Task: estimate the HSE06 ΔSCF on r²SCAN+rVV10 geometries result for an N atom (in C12H31MoN4; bonded to 2 C and Mo) of reacted Mo(NtBu)2(NMe2)2 (turned into C12H31MoN4 (with H from the slab, on O)) on a-SiO2 (4.1 OH/nm²) (0.34 nm⁻² coverage) (remark: its lab check passed, but had no case like this; one small patch, and a learned potential made the glass; the surface is metastable, as it has a lower form; other products may be lower).
Answer: core-level N 1s binding energy (from the vacuum level of the adsorbate-free surface, calibrated to one measured line) 403.03 eV